DFT results

## AuRhTi (Imm2, no. 44)
r2SCAN results
N(E$_F$) including spin-orbit coupling: 0.46 per eV per atom

## Rb8O3F2 (C2/m)
r2SCAN results
E$_g$ (r2SCAN, no SOC): 1.08 eV

## Ir$_3$Rh$_2$La$_8$ (C2/m, no. 12)
r2SCAN results
DOS at the Fermi level: 0.61 per eV per atom

## Pd$_2$BiO$_4$ (P$\bar{1}$, no. 2)
r2SCAN results
interband imaginary permittivity ε″ at 0.5 eV: 2.1
interband imaginary permittivity ε″ at 0.75 eV: 2.1
interband imaginary permittivity ε″ at 1 eV: 2.6
interband imaginary permittivity ε″ at 1.25 eV: 3.8
interband imaginary permittivity ε″ at 1.5 eV: 4.5
interband imaginary permittivity ε″ at 2 eV: 7.3

## kieserite-type CoSeO4·H2O
r2SCAN+U results
maximum sphere-projected spin moment: 2.62 Bohr magnetons
energy of the lowest competing magnetic order relative to the lowest altermagnetic order: -4.1 meV per magnetic atom

## NpRbCsBr$_6$ (P$\bar{3}$1c, no. 163)
r2SCAN+U results
theoretical bandgap energy: 2.0 eV

## ZrCoPt2 (P4/mmm)
r2SCAN results
magnitude of m$_s$(Co) with SOC: 1.62 Bohr magnetons

## Ta$_6$Mn$_2$Zn$_3$O$_{20}$ (P1, no. 1)
r2SCAN+U results
m$_h$* (20° from a*): 5.6 m₀
m$_h$* at 24° from [1$\bar{1}$1]: 7.3 m₀
hole mass m$_h$ at 20° off the b-axis: 16 m₀

## Al$_2$FeSe$_3$S (P1, no. 1)
r2SCAN results
E$_{form}$: -0.9 eV per atom

## ordered LaIn$_{0.5}$Al$_{0.5}$ (Imm2, no. 44)
r2SCAN results
lightness (L*): 83
redness (a*): 0.00
CIELAB b*: 1
chroma in the CIE L*a*b* colour space: 1

## TcRbHCl$_6$ (P1, no. 1)
r2SCAN+rVV10 shifted to the HSE06 gap results
optical absorption edge at 1 μm⁻¹ (direct transitions only): 2.95 eV
theoretical onset–gap separation (E$_{onset}$ − E$_{gap}$): 0.08 eV
optical absorption edge at 10 μm⁻¹ (direct transitions only): 3.85 eV
α$_{direct}$ at λ = 589 nm: 0.00 per μm
ideal solar cell efficiency η (thickness L = 0.5 μm, direct absorption): 5.0 %

## CaAsP (Pm)
r2SCAN results
mean atomic volume: 22 Å^3/atom

## AcCeCs$_2$S$_4$ (P2/m, no. 10)
r2SCAN+rVV10 results
magnetic moment: 0.1 Bohr magnetons per atom

## Cr$_5$MgS$_8$ (I$\bar{4}$m2, no. 119)
r2SCAN results
shear modulus: 33.8 GPa
elastic modulus: 89.7 GPa
Poisson coefficient: 0.33
volumetric mass density: 3.48 g/cc
bulk modulus B: 83.0 GPa
universal anisotropy index A^U: 0.78

## NpMnCsS$_3$ (P2$_1$/m, no. 11)
r2SCAN+rVV10 results
Np 5f-band center vs. VBM (occupied states): -0.80 eV
S 3p orbital occupancy per atom: 4.8
S 3p-band center vs. VBM (occupied states): -3.61 eV

## Mg2InCr3S8 (R-3m)
r2SCAN results
antiferromagnetic ordering temperature: 100 K
mean-field critical temperature: 169 K
θ$_{CW}$: 117 K
magnon band width: 47 meV
maximum spin-wave velocity: 4.1 km s⁻¹
slowest magnon speed: 3.4 km s⁻¹

## C$_7$H$_6$CuN$_4$ (Cmcm, no. 63)
r2SCAN+rVV10 results
elastic constant C$_{44}$: 6.3 GPa
elastic constant C$_{55}$: 25.1 GPa
elastic constant C$_{66}$: 3.6 GPa

## La6NiIr2Pt (R3)
r2SCAN results
DOS at the Fermi level: 0.71 per eV per atom

## Sn$_3$Rh$_2$Zr$_3$ (P$\bar{6}$2m, no. 189)
r2SCAN results
principal EFG component V$_{zz}$ at the Zr site: 7.72 ×10²¹ V/m²
electric field gradient asymmetry η at the zirconium nucleus: 0.25
Zr NQCC (absolute value): 32.8 MHz
highest Zr NQR frequency: 9.73 MHz
principal EFG component V$_{zz}$ at the Rh site: 4.93 ×10²¹ V/m²
electric field gradient asymmetry η at the rhodium nucleus: 0.00

## In$_2$AuNi (P$\bar{3}$m1, no. 164)
r2SCAN results
plasma energy ħω_p: 7.06 eV
Fermi velocity v$_F$ (rms): 9.75 ×10⁵ m/s
resistivity–mean free path product (ρλ): 9.85 ×10⁻¹⁶ Ω m²
smallest intraband plasma frequency: 5.44 eV
maximum plasma energy ħω_p: 7.74 eV
ρλ product along the best axis: 8.33 ×10⁻¹⁶ Ω m²

## Ca3Ag6In5 (Immm)
r2SCAN results
mean atomic volume: 23 Å^3/atom

## Ga$_7$NiCa$_2$ (P$\bar{4}$m2, no. 115)
r2SCAN results
⟨V$_{Bader}$⟩(Ca): 14.3 Å3
⟨V$_{Bader}$⟩(Ni): 17.4 Å3
⟨V$_{Bader}$⟩(Ga): 20.1 Å3

## V$_7$Ba$_8$O$_{22}$ (C2/m, no. 12)
r2SCAN+U results
b-axis electron effective mass: 3.5 m₀
a-axis electron effective mass: 22 m₀

## Zn$_3$Cu$_4$ (I4/mmm, no. 139)
r2SCAN results
Cu–Cu nearest-neighbor distance: 2.49 Å
shortest Cu–Zn distance: 2.51 Å